DFT results

Crystal, Space group, Theory, Result
Sc5Ge2Se2, Cmce, r2SCAN, ρλ product along the least favorable axis 33.9 ×10⁻¹⁶ Ω m²; degree of transport spin polarisation 12 %
IrPd2Zn4, I4/mmm, r2SCAN, ρλ product along the least favorable axis 18.4 ×10⁻¹⁶ Ω m²
Sc2Ir, Pnma, r2SCAN, ρλ product along the least favorable axis 20.1 ×10⁻¹⁶ Ω m²
Mn5Rh6In, Immm, r2SCAN, ρλ product along the least favorable axis 38.3 ×10⁻¹⁶ Ω m²
CaMg4In5, P4/mmm, r2SCAN, ρλ product along the least favorable axis 19.5 ×10⁻¹⁶ Ω m²
Sc5Co2Pt, I4/mcm, r2SCAN, ρλ product along the least favorable axis 37.0 ×10⁻¹⁶ Ω m²; degree of transport spin polarisation -3 %
Ag12ZnAl3, P4/mmm, r2SCAN, ρλ product along the least favorable axis 11.1 ×10⁻¹⁶ Ω m²
YAu2ZnGa, I-4m2, r2SCAN, ρλ product along the least favorable axis 15.3 ×10⁻¹⁶ Ω m²